DFT results

At the DFT (PBEsol) level, NiSb [Cmcm] shows a density of states within about 0.4 eV of the Fermi energy of 0.521 states/eV per atom.
At the DFT (r2SCAN) level, Sc2Pt8GaSb (scandium platinum gallium antimonide) [R3m] shows a density of states within about 0.4 eV of the Fermi energy of 0.420 states/eV per atom.
At the SCAN level, Ta5MoN6 (tantalum molybdenum nitride) [P-6m2] (+2.4% biaxial strain in the (0001) plane) shows a density of states within about 0.4 eV of the Fermi energy of 0.155 states/eV per atom.
According to DFT-LDA, AlB3N3P [Cm] (-1.5% uniaxial strain along [001], other dimensions held) has a density of states within about 0.4 eV of the Fermi energy of 0.100 states/eV per atom, an energy relative to the unstrained structure of -18.37 meV/atom and a σ_uniaxial (tensile > 0) of 1.843 GPa.
According to DFT (PBEsol), CrWVO6 (chromium tungsten vanadium oxide) [P-42_1m] (-1.2% biaxial strain in the (001) plane) has a density of states within about 0.4 eV of the Fermi energy of 0.374 states/eV per atom, a spin polarisation near the Fermi level of 47.04 %, a highest spin moment of any atom of 2.709 μB, an energy relative to the unstrained structure of 3.991 meV/atom and an average of the two in-plane principal stresses (tension taken as positive) of -4.848 GPa.
At the DFT (PBEsol) level, Pb3Be3S2Se4 [P4mm] shows a density of states within about 0.4 eV of the Fermi energy of 0.107 states/eV per atom.
According to DFT (PBE), FeMnO2 [C2/m] (remark: doubtful) has a density of states within about 0.4 eV of the Fermi energy of 0.663 states/eV per atom.
At the DFT (PBE) level, ordered TaW0.5Mo1.5C3 [Cm] (+4.5% uniaxial strain along [001], other dimensions held) shows a density of states within about 0.4 eV of the Fermi energy of 0.444 states/eV per atom, an energy relative to the unstrained structure of 25.30 meV/atom and a σ_uniaxial (tensile > 0) of 16.12 GPa.
According to DFT (r2SCAN), MnCoNi2 [Pmmm] has a density of states within about 0.4 eV of the Fermi energy of 0.873 states/eV per atom and a highest spin moment of any atom of 3.493 μB.
According to DFT (PBE), intermetallic IrCu3Al8 [C222] (+1% biaxial strain in the (001) plane) has a density of states within about 0.4 eV of the Fermi energy of 0.396 states/eV per atom and an average of the two in-plane principal stresses (tension taken as positive) of 1.725 GPa.
At the DFT (r2SCAN) level, Pb8C7Ge [P3m1] shows a density of states within about 0.4 eV of the Fermi energy of 0.157 states/eV per atom.
According to DFT (PBE), NiS (nickel sulfide) [Cmc2_1] (on the lattice of MnS) has a density of states within about 0.4 eV of the Fermi energy of 1.373 states/eV per atom and a highest spin moment of any atom of 0.689 μB. When unstrained NiS (B8, P63/mmc) is measured, the ordered moment is 1.5 μB (for Ni, 0 K).
At the DFT (r2SCAN) level, rock-salt AlSb [Fm-3m] shows a density of states within about 0.4 eV of the Fermi energy of 0.486 states/eV per atom and a relative energy vs. the sphalerite-type polymorph of 311.2 meV/atom.
According to DFT (PBE), MgZnTe2 [Amm2] has a density of states within about 0.4 eV of the Fermi energy of 0.211 states/eV per atom.
At the GFN1-xTB (tight binding) level, Mo3ReS6Se2 [Cm] shows a density of states within about 0.4 eV of the Fermi energy of 0.237 states/eV per atom.
At the AM05 level, GaAl2As3 [Cmcm] (at 6 GPa) shows a density of states within about 0.4 eV of the Fermi energy of 0.388 states/eV per atom.
According to rev-vdW-DF2, ordered PdSe1.5S0.5 [P2_1] (+1.5% biaxial strain in the (001) plane) has a density of states within about 0.4 eV of the Fermi energy of 0.356 states/eV per atom and an average of the two in-plane principal stresses (tension taken as positive) of 1.302 GPa.
According to PW91, intermetallic Li5CdAg6Sn4 [Fmm2] (-3% uniaxial strain along [001], other dimensions held) has a density of states within about 0.4 eV of the Fermi energy of 0.265 states/eV per atom.
At the DFT-LDA level, Cd3MnAs2I2 [P3m1] (no spin) shows a density of states within about 0.4 eV of the Fermi energy of 0.777 states/eV per atom and a ΔE vs. FM start of 1317 meV per Mn atom.
According to DFT-LDA, W3MoGeSi7 [Cm] (+1.2% biaxial strain in the (001) plane) has a density of states within about 0.4 eV of the Fermi energy of 0.154 states/eV per atom.
At the DFT (r2SCAN) level, Sc4Co7Ge6 (scandium cobalt germanide) [Im-3m] (+1.6% uniaxial strain along [111]) shows a density of states within about 0.4 eV of the Fermi energy of 0.552 states/eV per atom, an energy relative to the unstrained structure of 2.897 meV/atom and a σ_uniaxial (tensile > 0) of 4.137 GPa.
At the LAK level, LiNbS2 (lithium niobium sulfide) [P-6m2] (-1.5% biaxial strain in the (0001) plane) shows a density of states within about 0.4 eV of the Fermi energy of 0.308 states/eV per atom.
At the DFT-LDA level, Sn2SiGe3 [Cm] (+0.5% uniaxial strain along [010]) shows a density of states within about 0.4 eV of the Fermi energy of 0.105 states/eV per atom.
At the DFT (r2SCAN) level, ScTaC2 (scandium tantalum carbide) [Fd-3m] shows a density of states within about 0.4 eV of the Fermi energy of 0.134 states/eV per atom.
According to DFT (r2SCAN), ordered Ta0.5Nb0.5P [Pmm2] has a density of states within about 0.4 eV of the Fermi energy of 0.198 states/eV per atom.
At the DFT (PBE) level, CaZrRh2In10 [Pmmm] (-2.4% uniaxial strain along [001]) shows a density of states within about 0.4 eV of the Fermi energy of 0.411 states/eV per atom, an energy relative to the unstrained structure of 3.762 meV/atom and a σ_uniaxial (tensile > 0) of -2.170 GPa.
According to DFT (PBEsol), ordered Ta0.125Nb0.875N [Fmm2] (-3% uniaxial strain along [001]) (remark: doubtful: the average over energy may be far from the value at the Fermi level itself, and can even change the other way) has a density of states within about 0.4 eV of the Fermi energy of 0.111 states/eV per atom.
According to DFT (PBEsol), CoZrN2Cl [F222] (+3.6% biaxial strain in the (001) plane, other dimensions held) has a density of states within about 0.4 eV of the Fermi energy of 0.574 states/eV per atom, a highest spin moment of any atom of 1.871 μB and an average of the two in-plane principal stresses (tension taken as positive) of 7.302 GPa.
According to rVV10, Zr2SeTe3 [P3m1] (+2.4% uniaxial strain along [1-100]) has a density of states within about 0.4 eV of the Fermi energy of 0.419 states/eV per atom, an energy relative to the unstrained structure of 3.799 meV/atom and a σ_uniaxial (tensile > 0) of 1.639 GPa.
According to revTPSS, C14 MgZn2 (remark: doubtful) has a density of states within about 0.4 eV of the Fermi energy of 0.268 states/eV per atom.
At the DFT (r2SCAN) level, In3NAsSb [P3m1] (at 1 GPa) shows a density of states within about 0.4 eV of the Fermi energy of 0.122 states/eV per atom.
At the optB88-vdW level, HfMo5N6 [P-6m2] shows a density of states within about 0.4 eV of the Fermi energy of 0.632 states/eV per atom.